First-principles data

| Compound | Symmetry | System | Theory | Remark | EA (semi-local DFT) [eV] | IE (semilocal DFT) [eV] |
|---|---|---|---|---|---|---|
| SrAl2SiO3N2(001) slab | P2_12_12_1 | - | r2SCAN | - | 0.76 | 5.19 |
| Ga3BN4 | Cm | (010) surface | r2SCAN+rVV10 | the crystal distorts in a learned potential | 2.76 | 5.52 |
| C6Te2F12 | P21/c | (011) surface | r2SCAN+rVV10 | about 0.4 eV less on a face of like energy | 4.22 | 6.34 |
| Bi2Te2S | Pnma | (100) surface | r2SCAN+rVV10 | - | 4.35 | 5.11 |
| AlGePo | P-3m1 | (0001) surface | r2SCAN+rVV10 | - | 3.82 | 4.35 |
| MgBeSi2P4(110) slab | I-4 | - | r2SCAN+rVV10 | from the mean of two faces 0.8 eV apart | 4.17 | 5.69 |
| BiCuO2(001) slab | P2_1/m | - | r2SCAN+rVV10 | - | 3.56 | 4.52 |
| Na2ZnSiO4(010) slab | Pc | - | r2SCAN | - | 2.00 | 5.88 |
| ordered Mg0.5Zn0.5SiP2(110) slab | I-4 | - | r2SCAN+rVV10 | from the mean of two faces 0.5 eV apart | 4.12 | 5.65 |
| BiNb2O6F(110) slab | Imma | - | r2SCAN+rVV10 | the crystal distorts in a learned potential | 4.77 | 7.36 |
| BeB2C2 | Pmmn | (010) surface | r2SCAN | - | 3.23 | 3.64 |
| alpha-AlPO4(01-12) slab | - | - | r2SCAN+rVV10 | - | 1.71 | 8.24 |
| antifluorite Mg2Ge | Fm-3m | (111) surface | r2SCAN+rVV10 | - | 2.87 | 3.26 |
| Cd2ZnS3(100) slab | Imm2 | - | r2SCAN+rVV10 | - | 4.44 | 6.24 |
| SrSm2S2F4(001) slab | I4/mmm | - | r2SCAN+rVV10 | about 1.6 eV less on a face of like energy; 4f levels left out | 4.74 | 6.81 |
| MgZrO3(11-20) slab | R3c | - | r2SCAN+rVV10 | - | 2.16 | 7.46 |